1. monoclinic copper molybdenum oxide (Cu2MoO5) [C2/m, monoclinic]: r2SCAN+U, by a search for non-collinear orders net magnetic moment (non-collinear calculation) 0.00 μB per formula unit
2. Cr2InAs3 [P-3m1]: r2SCAN+rVV10 density ρ 6.59 g/cc, energy above the convex hull of competing phases 170 meV/atom, cohesion energy 3.44 eV/atom, electronic density of states at the Fermi level N(E_F) 0.43 per eV per atom
3. triclinic CuMoTe2S6 [P1, triclinic]: r2SCAN+rVV10 E_form -0.31 eV/atom
4. MgPd5P4 [P4/mbm]: r2SCAN+rVV10 volume per atom 15.6 Å³/atom
5. triclinic Ba3Fe6O6(AsO3)2(AsO4)2 [P-1, triclinic]: r2SCAN+U energy gain of the lowest magnetic state found (collinear or noncollinear) over the trial's own order 38.7 meV per magnetic atom, energy lowering due to spin noncollinearity with the structure frozen 0.0 meV per magnetic atom, energy gain of noncollinear order over the lowest collinear state 0.0 meV per magnetic atom, noncoplanar energy gain ΔE vs. the lowest collinear or coplanar spin arrangement 0.0 meV per magnetic atom, ΔE = E(FM) − E(lowest order, noncollinear included) 138 meV per magnetic atom, net magnetization after relaxing the spin orientations 0.00 T
6. cubic intermetallic ScTiCo6 [Fm-3m, cubic], (100)-oriented surface: DFT-r2SCAN surface energy γ 2.09 J/m²
7. tetragonal Zn4P2S [P43212, tetragonal], (102)-oriented surface: r2SCAN+rVV10 surface energy γ 0.85 J/m²
8. tetragonal nickel palladium antimonide (NiPd6Sb) [P4/nmm, tetragonal], (102)-oriented surface: DFT-r2SCAN surface energy γ 1.55 J/m²
9. tetragonal lithium magnesium fluoride (Li14MgF16) [I4/mmm, tetragonal]: DFT-r2SCAN density ρ 2.71 g/cc, energy above the convex hull of competing phases 19 meV/atom, cohesion energy 4.44 eV/atom
10. triclinic (C2H5ON)(As4O6) [P-1, triclinic]: HSE06+D3 computed E_g 5.24 eV
11. LiMn2O3 [P-1]: r2SCAN+U magnetic energy difference ΔE = E_other − E_FM (lowest-energy other order) -35 meV per magnetic atom
12. rhombohedral Bi2Po2Te [R3m, rhombohedral]: r2SCAN+rVV10 density ρ 8.84 g/cc, energy above the convex hull of competing phases 25 meV/atom, cohesion energy 2.68 eV/atom
13. monoclinic calcium silver copper chloride (CaAgCuCl4) [Pm, monoclinic]: DFT-r2SCAN density ρ 3.37 g/cc, energy above the convex hull of competing phases 41 meV/atom, cohesion energy 3.50 eV/atom
14. hexagonal titanium iron germanide (TiFeGe) [P-62m, hexagonal]: DFT-r2SCAN volume per atom 14.1 Å³/atom
15. orthorhombic barium cobalt nitride (BaCoN) [Pnma, orthorhombic]: DFT-r2SCAN E_form -0.55 eV/atom
16. cubic intermetallic FrAu [Pm-3m, cubic], (110)-oriented surface: DFT-r2SCAN ionization energy 3.94 eV